Calculated properties

Calculations on Gd2MgPtO6 (P2_1/c) with r²SCAN yield a largest atomic magnetic moment of 6.85 μ_B, a spontaneous magnetization of 0.00 T and an energy advantage of parallel spin alignment over the best alternative arrangement of -1 meV per magnetic atom.